Calculated properties

At the r²SCAN level, Si on Ge's site in alpha-quartz GeO2 (P3121) (charge 0, C2 symmetry, local vibrational mode: the 5th highest of 10, in a phonon gap) (remark: its lab check passed, but had no case like this) shows a harmonic vibrational frequency of 673 cm⁻¹ and a wavenumber ν̃ in the harmonic approximation (Si-30 replacing Si-28 on the defect's Si site) of 665 cm⁻¹.
At the r2SCAN ΔSCF level, a Ga atom (with a share of the trapped electrons; neighbours O at 1.87, 1.90 and 1.94 Å; nearest metal Ga at 2.51 Å; 1.76 Å from the defect) at an O vacancy (charge 0; the missing O was bonded to 2 Ga and 1 Zn; nearest metals Ga at 1.6 Å, Ga at 1.8 Å, Zn at 2.5 Å, Zn at 3.0 Å and Zn at 3.4 Å) in amorphous Ga-Zn oxide (Ga:Zn = 1:5) (remark: not checked against measurements; a learned potential made the glass) shows a Ga 2p core-level shift (CLS) from the mean Ga binding energy in the pristine film of -0.24 eV.
According to r2SCAN+rVV10//rev-vdW-DF2, Si2Cl6* dissociation into SiCl2SiCl3* and Cl* on Si-terminated NbSi2(10-12) with 13.7 preadsorbed F atoms per nm² (surface cell area 1.53 nm²) (remark: the same calculation in rev-vdW-DF2 missed its lab check on clean surfaces' barriers; the surface itself rearranges; may include a further rebuilding of the surface) has an intrinsic activation energy of the surface step, from the adsorbed reactant of 2.26 eV and an energy of the activated complex relative to the reactant in the gas phase of 1.66 eV.
According to r²SCAN, Al on Ga's site next to interstitial N in wurtzite GaN (P63mc) (charge +1, Cs symmetry, local vibrational mode: the 4th highest of 6, shared by the defect's Al and N, in a phonon gap) (remark: its lab check passed, but had no case like this) has a harmonic wavenumber shift Δν for ¹⁵N-for-¹⁴N substitution at the defect's nitrogen atom of -4.8 cm⁻¹ and a Δω_harm (¹⁴N → ¹⁵N, one N at 1.27 Å from the defect N) of -3.9 cm⁻¹.
According to RPBE//rev-vdW-DF2, Ru/Si-terminated CsCl-type RuSi(110) precovered with 14.4 Si per nm², with OH adsorbed (surface cell area 0.97 nm²) (remark: the same calculation in rev-vdW-DF2 missed its lab check on clean surfaces; the surface itself rearranges; an adsorbed state may be short-lived) has an E_f (vs. H2O(g), H2(g)) of -0.80 eV and an adsorption energy penalty vs. the clean surface (positive = weaker binding) of -0.66 eV.
At the rev-vdW-DF2 level, the reaction 2 Ni(EtCp)2(g) + 3 Al(CH3)3(g) + 5/2 H2(g) → Ni2Al3(s) + 4 cyclo[C(CHCH3)CHCHCHCH](g) + 9 CH4(g) (remark: this method missed its lab check, putting depositions too far uphill) shows a reaction energy (electronic) of -6.28 eV, a free energy change of the reaction at 200 °C, 1 bar of each gas of -8.84 eV, a free energy change of the reaction at 300 °C, 1 bar of each gas of -9.41 eV and a free energy change of the reaction at 400 °C, 1 bar of each gas of -9.95 eV.
According to BEEF-vdW on rev-vdW-DF2 geometries, an ordered monolayer of the phosphonic acid C4H11O3P (R-PO(OH)2 → RPO3H* + ½ H2, R = butyl) on bare ZrN(100) surface (surface density 4.77 molecules per nm², 1 in each cell) (remark: not checked against measurements) has a reaction energy per molecule relative to the uncoated surface and gas-phase molecules (negative = favorable) of -3.74 eV and a substrate work function before coating of 2.71 eV.
According to HSE06 on r2SCAN geometries, a Ga atom (bonded to 4 O; 3.20 Å from the defect) at an O vacancy with one H 3.3 Å away (charge -1; as H on metal; the missing O was bonded to 2 Ga and 1 Zn; the metals nearest to the vacant site are In at 1.5 Å, Ga at 1.8 Å, Zn at 2.1 Å, In at 3.2 Å and Ga at 3.3 Å) in amorphous In-Ga-Zn oxide (In:Ga:Zn = 1:2:1) (remark: such values missed their lab check; a learned potential made the glass; metals trap two of the electrons, and in HSE06 such forms are almost never as stable as charge +1) has a ⁷¹Ga quadrupolar coupling constant C_Q of 10.2 MHz.
According to HSE06//r2SCAN+rVV10, the previously adsorbate-free (111) face of Cu2O loaded with 14.5 HCl per square nanometer (1.24 nm² surface cell) (remark: a rebuilt layer, which a real surface needn't reach) has a vacuum-level shift ΔE_vac from the unmodified surface, with the slab-interior potential as reference of 0.74 eV.
According to PBEsol on HSE06 geometries, magnesium replacing silicon neighboring magnesium replacing silicon in 4H-SiC (4H polytype, charge -1, spin 3/2, on the hexagonal site of Si and the quasi-cubic site of Si, about C1 symmetry, nucleus: Mg with 4 C at 2.05 to 2.15 Å, part of the defect, 2.09 Å from the atom with the most spin) (remark: the isotropic part lacks core polarization) has an isotropic part of the ²⁵Mg hyperfine tensor of 1.46 MHz and an axial component b of the ²⁵Mg hyperfine tensor (A∥ = A_iso + 2b) of -0.63 MHz.
At the TASK level, a near-interfacial B atom occupying one Si site in a stack of SiO2 on the polar planes of 4H-SiC (1.5 Å into the amorphous SiO2 from interface 2, the C face, (000-1), of 4H-SiC against SiO2, at a site bonded to 1 C + 3 O) (remark: one site in one model; the same calculation in HSE06 missed its lab check) shows a (0/-1) charge transition level above the VBM of 4H-SiC of 0.95 eV.
According to r²SCAN, CuAl2 (I4/mcm, no. 140) (C16 structure, uniaxial tension along [001], all other stress components relaxed) has a [100] lateral strain at a longitudinal tensile strain of 7.5% of -2.1 %.
At the LAK ΔSCF on r2SCAN geometries level, a Ga atom (neighbours O at 1.84, 1.92 and 2.02 Å; H at 1.58 Å; nearest metal Ga at 2.89 Å; 1.58 Å from the defect) at an O vacancy holding one H (charge -1; as H on metal; the missing O was bonded to 3 Ga; nearest metals Ga at 2.0 Å, Ga at 2.2 Å, Ga at 2.2 Å, Ga at 3.4 Å and In at 3.5 Å) in amorphous In-Ga oxide (In:Ga = 1:5) (remark: not checked against measurements; a learned potential made the glass; it may ionize in a larger cell; metals trap two of the electrons, and in HSE06 such forms are almost never as stable as charge +1; without the cell's charged background, about 0.2 eV higher per unit of positive charge) shows a Ga 2p core-level shift (CLS) from the mean Ga binding energy in the pristine film of 0.00 eV.
At the r²SCAN level, N on O's site in amorphous InGaZnO4 (at an O site originally bonded to Ga at 1.88 Å, Ga at 1.96 Å, Zn at 2.08 Å, In at 2.28 Å) (remark: a learned potential made the glass; not checked against measurements, and a related check on crystals missed; a single hole may be bound too weakly; one site in one model; includes a lasting rearrangement of the glass) shows a (+/0) charge transition level below the CBM of 0.24 eV and a (+/0) charge transition level above the VBM of 1.25 eV.
At the rev-vdW-DF2 on r2SCAN+rVV10 geometries level, single Re atom on freestanding monolayer 1H-MoSe2 with an O_Se substitutional defect in the upper face (remark: the same calculation in r2SCAN+rVV10 missed its lab check) shows an E_sheet + E_free atom − E_sheet+atom at the most stable site of 3.54 eV, a penetration transition-state energy vs. free atom of -1.90 eV, a most favourable site energy, adatom on the perfect sheet taken as zero of -2.14 eV and an energy at the top of the pass-through path measured from the adatom state on the pristine monolayer of -0.50 eV.
At the HSE level, N on Si's site near the interface of pseudomorphic Si0.75Ge0.25 on Si(001) (2.4 Å into the Si from interface 1, at a site bonded to 4 Si) (remark: one site in one model; this method missed its lab check) shows a thermodynamic charge transition level ε(+1/0) referenced to the Si0.75Ge0.25 valence band maximum of 0.13 eV, a CTL (+1/0) depth below the Si0.75Ge0.25 CBM of 0.78 eV, an ε(+1/0) − E_VBM, Si of 0.39 eV, a CTL (+1/0) depth below the Si CBM of 0.73 eV, a thermodynamic charge transition level ε(0/-1) referenced to the Si0.75Ge0.25 valence band maximum of 0.62 eV and a CTL (0/-1) depth below the Si0.75Ge0.25 CBM of 0.29 eV.